Crystal, Case, Theory, Remark, Surface stress along the cell's 6.46 Å edge (positive if tensile) [N/m], Surface stress perpendicular to the cell's 6.46 Å edge (positive if tensile) [N/m], Magnitude of the shear surface stress along the cell's 6.46 Å edge [N/m]
a free-standing (0001) film of 4 cation layers cut from wurtzite (P63mc) ZnO, "2×2 cell, with 2 × (OH⁻ added on the positive face and H⁺ added on the negative face) per 36 Å² cell", r²SCAN+rVV10, not checked against measurements, 0.98, 0.81, 0.03